Compound  Symmetry  System  Theory  Largest phase-matched effective d at 1550 nm [pm/V]  Phase-matched d²/n³ at 1550 nm [pm²/V²]  Powder's d at 1550 nm [pm/V]  D for like polarisations at 1550 nm in the best direction [pm/V]
NaSiPS  I2_12_12_1, No. 24  wavelength: 1550  at 1550 nm, r²SCAN carried to HSE06's gap by Miller's rule  0.00  0.00  17.40  23.77
LiNbO3-type ZnSnO3  -  wavelength: 1550  at 1550 nm, r²SCAN carried to HSE06's gap by Miller's rule  1.23  0.19  1.12  1.54